Simulation summary

We ran r²SCAN on the Mg-H pair (Mg on Cu's site and interstitial H) in Cu (Fm-3m) (108-site supercell, 4.01 Å apart, sharing 1 host neighbour, H beside 6 Cu) (remark: not checked against measurements) and found that its binding energy Eb (positive values indicate an attractive interaction) is 0.004 eV.